Simulation summary

CaIrO3-type MgGeO₃, P-for-Mg substitution (P_Mg), 1 in 6 | SevenNet-0 (machine-learned potential) | energy of substitution 4.08 eV
tetragonal ordered Mg₀.₈Zn₀.₂Rh in #123, (1 1 0) facet, 6.5 Å film | PBEsol | surface energy σ 1.81 J m-2
hexagonal AlAgO₂ in #194, Cu-for-Ag substitution (Cu_Ag), 1 in 8 | PET-OMAD-S (machine-learned potential) | energy of substitution -0.20 eV
rhombohedral Al₄Ag₃ in #146, neutral Al antisite on the Ag site (Al_Ag), 28-atom cell, Al-rich | vdW-DF2 (remark: doubtful: it includes the strain energy of another functional's geometry) | E_form 0.06 eV
In₃SeF₇, Br-for-F substitution (Br_F) (site 1 of 3) in a sheet, 1 in 21 | HISS | calculated width of the largest electronic gap close to E_F 5.156 eV | calculated HOMO-LUMO gap 5.156 eV
Mg2Ga in P63/mmc, (0001) surface, 7.2 Å film | r2SCAN | WF 3.96 eV
hexagonal GaSc₄GeC₂ in #187, (11-20) facet, 4.9 Å film | BEEF-vdW (remark: doubtful: it includes the strain energy of another functional's geometry) | surface energy σ 1.47 J m-2
CsInVCl6 in P312 | PBEsol (remark: not the ground state; without LO-TO splitting) | highest-frequency Γ mode without LO–TO splitting 295 1/cm
monoclinic BiScSb₂Se₆ in #8 | MACE-MPA-0+D3(BJ) (machine-learned potential) | formation energy per atom -0.68 eV/atom
monoclinic Ga₅In₂P₂As₅ in #8, neutral missing In atom (v_In) (next to 1 As and 3 P), 42-atom cell | r2SCAN | mean radial shift ⟨Δr⟩ of the defect's first neighbours (negative if inward) -0.194 Å | greatest distance moved by any host atom 0.249 Å
Ba2Mg4Sn3Sb in P-4m2 | r2SCAN+SOC (remark: doubtful) | DOS within ~0.4 eV of E_F 0.210 states/eV per atom
Bi4S5Se in C2/m, (010) surface, 4.0 Å film | PBEsol+D3 (remark: doubtful: it includes the strain energy of another functional's geometry) | surface energy σ 0.38 J m-2
monoclinic ordered WS₁.₅Te₀.₅ in #12, nanosheet, 1 layer | r2SCAN+D3(BJ) | electron effective mass 0.42 mₑ
rhombohedral ZnCuRh₂Sc₄ in #166, (10-10) facet, 5.3 Å film | SG4 | DOS within ~0.2 eV of E_F 0.906 states/eV per atom
15R-SiC, Re-for-Si substitution (Re_Si) (site 4 of 5), 1 in 35 | OFR2 | calculated width of the largest electronic gap close to E_F 1.074 eV | calculated HOMO-LUMO gap 0.000 eV; vs experimental value: undoped SiC (15R, R3m): band gap = 3.0 eV (indirect)
orthorhombic VZnO₃ in #63 | PBEsol+SOC | largest local magnetic moment (spin contribution) 0.992 μB | maximum absolute site-resolved orbital moment m_orb 0.024 μB